Computed values

H-transfer step from adsorbed Ir(CH2CHCH2)2 to the Ir(111) surface, Ir(CH2CHCH2)2* → Ir(CH2CHCH2)(CH2CHCH)* + H* | optB88-vdW//rev-vdW-DF2 (remark: the same calculation in rev-vdW-DF2 missed its lab check) | activation barrier from the adsorbed reactant: 0.51 eV
reaction Ru(Me-amd)2(CO)2* → Ru(Me-amd)(CO)2* + Me-amd* on Al-terminated RuAl(100) precovered with 2.5 CH3 per nm², 1.61 nm² cell, Me-amd: N,N'-dimethylacetamidinate | r²SCAN+rVV10//rev-vdW-DF2 (remark: the same calculation in rev-vdW-DF2 missed its lab check on clean surfaces' barriers; the barrier may be far too high, as the path may not begin at the reactant's lowest pose; DFT didn't follow the whole path) | activation barrier from the adsorbed reactant: 0.93 eV
the reaction Cu(CH3N(CH3)CH2C(CH3)O)* → Cu* + CH3N(CH3)CH2C(CH3)O* on Al/Cu-terminated θ-CuAl2(101) | rev-vdW-DF2 (remark: this method missed its lab check; the saddle has no imaginary mode on a rigid slab; the barrier may be too low, as DFT didn't follow the whole path; an earlier saddle may be higher) | activation barrier from the adsorbed reactant: 0.48 eV
the reaction Al(CH3)3* → Al(CH3)2* + CH3* on Rh(211) precovered with 7.5 CH3 per nm², 1.07 nm² cell | optB88-vdW//rev-vdW-DF2 (remark: the same calculation in rev-vdW-DF2 missed its lab check on clean surfaces' barriers; an adsorbed state may be short-lived; it may split as it lands; the layer rearranges into a higher form than its reference, and a lower one may exist) | activation barrier from the adsorbed reactant: 1.25 eV
elementary step SiH3CH3* ⟶ CH3* + SiH3* on CoSi2(111) (Si termination) precovered with 6.3 CH2CHCH2/nm², periodic surface cell of 1.12 square nanometres | rev-vdW-DF2 (remark: this method missed its lab check on clean surfaces' barriers; the surface itself rearranges; the barrier may be too high, as the path starts above the reactants' lowest state; a structure isn't fully relaxed; the layer rearranges into a higher form than its reference, and a lower one may exist; the search may have missed a lower arrangement of the layer; the barrier may be too low, as DFT didn't follow the whole path) | activation barrier from the adsorbed reactant: 3.31 eV
decomposition of adsorbed Mo(CH2CHCH2)4 to adsorbed Mo(CH2CHCH2)3 and adsorbed CH2CHCH2 on Mo(110) with 11.4 preadsorbed O atoms per nm², periodic surface cell of 1.75 square nanometres | r²SCAN+rVV10//rev-vdW-DF2 (remark: the same calculation in rev-vdW-DF2 missed its lab check on clean surfaces' barriers; the layer has a lower arrangement that the search missed) | activation barrier from the adsorbed reactant: 1.47 eV | energy of the transition state relative to the gas-phase reactant: 0.13 eV
the reaction SiH2Cl2* → SiH2Cl* + Cl* on Ni/Si-terminated NiSi(111) precovered with 1.3 iPr-amd per nm², 1.54 nm² cell, iPr-amd: N,N'-diisopropylacetamidinate | r²SCAN+rVV10//rev-vdW-DF2 (remark: the same calculation in rev-vdW-DF2 missed its lab check on clean surfaces' barriers) | activation barrier from the adsorbed reactant: 0.53 eV | reverse activation barrier from the separately adsorbed products: 1.91 eV | energy of the transition state relative to the gas-phase reactant: -0.02 eV
reaction AlH3(N(CH3)3)* → AlH2(N(CH3)3)* + H* on Al/Ni-terminated NiAl(110) precovered with 2.4 dmap per nm², 1.64 nm² cell, dmap: 1-dimethylamino-2-propoxide | rev-vdW-DF2 (remark: this method missed its lab check on clean surfaces' barriers; the layer has a lower arrangement that the search missed) | activation barrier from the adsorbed reactant: 0.10 eV
surface reaction cyclo[CH2CH2CH2CH2CH]* -> cyclo[CH2CH2CH2CHCH]* + H* on the (110) face of D0₂₃ ZrAl3, Al-terminated | RPBE//rev-vdW-DF2 | activation barrier from the adsorbed reactant: 1.10 eV
ScBr3(ad) → ScBr2(ad) + Br(ad) on Al/Sc-terminated Al3Sc(111) precovered with CH3 at 8.6 × 10¹⁴ cm⁻², periodic surface cell of 1.16 square nanometres | rev-vdW-DF2 (remark: this method missed its lab check on clean surfaces' barriers; the layer rearranges into a higher form than its reference, and a lower one may exist; the barrier may be too high, as the path starts above the reactants' lowest state; the saddle has no imaginary mode on a rigid slab) | activation barrier from the adsorbed reactant: 1.79 eV
SiBr3* dissociation to SiBr2* + Br* over Si-terminated HfSi(210) (lattice constants b < c < a) | r²SCAN+rVV10//rev-vdW-DF2 (remark: the same calculation in rev-vdW-DF2 missed its lab check) | activation barrier from the adsorbed reactant: 0.08 eV
the reaction Mo((CH3)3CN)2(N(CH3)2)2* → Mo((CH3)3CN)2(N(CH3)2)* + N(CH3)2* on Si-terminated tetragonal MoSi2(112) precovered with 4.8 CH3 per nm², 1.65 nm² cell | r²SCAN+rVV10//rev-vdW-DF2 (remark: the same calculation in rev-vdW-DF2 missed its lab check on clean surfaces' barriers; the surface itself rearranges; the layer rearranges into a higher form than its reference, and a lower one may exist) | activation barrier from the adsorbed reactant: 1.46 eV | energy of the transition state relative to the gas-phase reactant: 0.80 eV
reaction acac* → CH3C(O)CHC(CH2)O* + H* on Al/Cu-terminated η2-CuAl(001) (axes b < c < a), acac: acetylacetonate | RPBE//rev-vdW-DF2 | activation barrier from the adsorbed reactant: 1.14 eV
the reaction TaBr5* → TaBr4* + Br* on Al-terminated Al3Ta(110) precovered with 5.0 C2H5 per nm², 1.4 nm² cell | optB88-vdW//rev-vdW-DF2 (remark: the same calculation in rev-vdW-DF2 missed its lab check on clean surfaces' barriers; the layer rearranges into a higher form than its reference, and a lower one may exist) | activation barrier from the adsorbed reactant: 0.68 eV | energy of the transition state relative to the gas-phase reactant: -0.04 eV
reaction RuCl* → Ru* + Cl* on Ru/Si-terminated CsCl-type RuSi(110) precovered with 14.4 Si per nm², periodic surface cell of 0.97 square nanometres | optB88-vdW//rev-vdW-DF2 (remark: the same calculation in rev-vdW-DF2 missed its lab check on clean surfaces' barriers; an adsorbed state may be short-lived; the surface itself rearranges) | activation barrier from the adsorbed reactant: 0.03 eV
dissociation of adsorbed CH3CH2I into CH3CHI* and H* on Ru(0001) bearing 1.3 2,4-dimethylpentadienyl per nm², 1.59 nm² cell, dmpd: 2,4-dimethylpentadienyl | optB88-vdW//rev-vdW-DF2 (remark: the same calculation in rev-vdW-DF2 missed its lab check on clean surfaces' barriers; only an estimate, as no saddle converged; further bonds break past the saddle) | activation barrier from the adsorbed reactant: 1.00 eV | reverse activation barrier from the separately adsorbed products: 0.96 eV